Computed values

Compound & Symmetry & System & Method & Result \\
\hline
K₅Pd₇Sc₅Te₁₉ & Pm & (001) face & r2SCAN+rVV10 & γ_surf 0.31 J/m^2 \\
Zr₈TiNbZn₂Sb₄ & P4₂/mcm & - & r2SCAN+rVV10 & heat of formation -0.67 eV/atom \\